Simulation summary

According to DFT-r2SCAN, AlGaB₄N₆ (Pm) (1/1 superlattice) has a conduction-band effective mass of 0.42 m0. According to PBE+D3(BJ), a 2D sheet of InSe (parallel bilayer, Se-on-Se stacking) has an interlayer binding energy Eb of the two sheets of 0.184 J m⁻².